| Formula | Space group | Case | Theory | Remark | e²qQ/h (⁹¹Zr) [MHz] |
|---|---|---|---|---|---|
| monoclinic ZrO₂ | - | Tc atom occupying a Zr lattice site, charge -3, spin 1, about C1 symmetry, nucleus: Zr with 7 O at 2.05 to 2.29 Å, 3.19 Å from the atom with the most spin | DD-PBE0 on HSE06 geometries | not checked against measurements; this charge is never the stable one; the ground state is unsure | -26.4 |
| Hf1 O4 Zr1 | Pc, monoclinic | pair made of a Ti atom occupying a Hf lattice site and an Al atom occupying a Zr lattice site, polar orthorhombic phase, Hf and Zr in alternate (001) planes, charge 0, spin 1/2, about C1 symmetry, nucleus: Zr with 7 O at 2.03 to 2.30 Å, 3.69 Å from the atom with the most spin | r2SCAN on HSE06 geometries | a lower, rearranged state exists; the sign means little, as η is near 1 | 19.8 |